formula & system & method & remark & result \\
\hline
a-SiO$_2$ functionalized with OH at 4.1 groups/nm² & Cl atom (in ClZr; bonded to Zr) of the adsorbed product of the step O-H* + (O)2ZrCl2* → (O)3ZrCl* + HCl (earlier: ZrCl4 binds at O-H and loses Cl as HCl, then the grafted group loses Cl as HCl to another O-H), at a coverage of 0.69/nm² & r2SCAN+rVV10 & one small patch, and a learned potential made the glass; the surface is metastable, as it has a lower form; the product may have lower forms & bond length Cl-Zr 2.35 Å; height above the adsorbate-free surface's top heavy atom 2.6 Å \\
hydrogen-passivated Si(100)-2×1 surface with a single H on every dimer atom & Cl atom (bonded to Zr; one of 4 alike) of intact adsorbed ZrCl4, at a coverage of 0.85/nm² & r2SCAN+rVV10 & - & bond length Cl-Zr 2.34 Å; height above the adsorbate-free surface's top heavy atom 4.0 Å \\
hydroxylated m-ZrO$_2$($\bar{1}$11) slab with 4.5 bridge-bonded OH per nm² of surface & Cl atom (bonded to Zr of the surface) of reacted Cl2 (split into Cl (on Zr) and ClHO (with OH from the slab, on Zr)), at a coverage of 0.75/nm² & r2SCAN+rVV10 & other products may be lower & bond length Cl-Zr (to the surface) 2.58 Å; height above the adsorbate-free surface's top heavy atom 0.7 Å \\
OH-terminated m-HfO$_2$($\bar{1}$11) (terminal OH: 2.3 nm⁻², bridging OH: 2.3 nm⁻²) & Cl atom (in Cl3Zr; bonded to Zr) of reacted ZrCl4 (split into Cl3Zr (on Hf and O) and Cl (on Hf)), at a coverage of 0.76/nm² & r2SCAN+rVV10 & other products may be lower & bond length Cl-Zr 2.36 Å; height above the adsorbate-free surface's top heavy atom 2.4 Å \\
pristine surface of amorphous InGaZnO$_4$ & Cl atom (bonded to Zr) of intact adsorbed ZrCl4, at a coverage of 0.86/nm² & r2SCAN+rVV10 & one small patch, and a learned potential made the glass & bond length Cl-Zr 2.35 Å; height above the adsorbate-free surface's top heavy atom 2.8 Å \\
a-Al$_2$O$_3$ with F coverage of 7.2 nm⁻² & Cl atom (bonded to Zr, and to Al of the surface) of intact adsorbed ZrCl4, at a coverage of 0.90/nm² & r2SCAN+rVV10 & one small patch, and a learned potential made the glass; the surface is metastable, as it has a lower form; a bond of the surface opens & bond length Cl-Zr 2.57 Å; bond length Cl-Al (to the surface) 2.29 Å; height above the adsorbate-free surface's top heavy atom 0.5 Å \\
AlN(0001) with its top Al layer fully capped by NH$_2$ and NH$_3$ in a 3:1 ratio & Cl atom (bonded to Zr; accepting an H bond from N; one of 4 alike) of intact adsorbed ZrCl4, at a coverage of 1.00/nm² & r2SCAN+rVV10 & the slab has an unscreened polarization field & bond length Cl-Zr 2.49 Å; hydrogen-bond length from H to its acceptor (accepted from N) 2.26 Å; height above the adsorbate-free surface's top heavy atom 2.6 Å \\
pristine copper (111) substrate & Cl atom (bonded to Zr, and to Cu of the surface; one of 4 alike) of intact adsorbed ZrCl4, at a coverage of 1.14/nm² & r2SCAN+rVV10 & - & bond length Cl-Zr 2.48 Å; bond length Cl-Cu (to the surface) 2.50 Å; height above the adsorbate-free surface's top heavy atom 2.6 Å \\